Calculations on KBa2O6Br [R-3, rhombohedral] with revTPSS yield a calculated band gap of 2.17 eV.
With MN15-L, we obtain for MnP-type iridium monosilicide [Pnma, orthorhombic] a calculated band gap of 0.00 eV.
With GW (G₀W₀@r2SCAN), we obtain for tin(IV) selenide (SnSe2) [P21/c, monoclinic] a calculated band gap of 2.75 eV. Experimentally, SnSe2 (P-3m1) has a band gap of 1.0 eV.
Calculations on C38H52N2Te2 [P-1, triclinic] with rev-vdW-DF2 yield a calculated band gap of 1.61 eV.
With HSE06@PBE, we obtain for MgS2 [Pa-3, cubic] a calculated band gap of 3.53 eV.
Calculations on TiTaCo3Ir [R3m] with WC yield a calculated band gap of 0.00 eV.
Calculations on PbSiP2 [I-42d, tetragonal] with LAK yield a calculated band gap of 0.26 eV.
With PBEsol+DMFT, we obtain for MnFeRhGe [F-43m, cubic] (-1.6% biaxial strain in the (111) plane) a calculated band gap of 0.00 eV.